* Ir7NiSn4 (C2/m): PBEsol E_f 0.0 eV/atom
* tetragonal YZnSbO (#129): r2SCAN E_f -1.9 eV/atom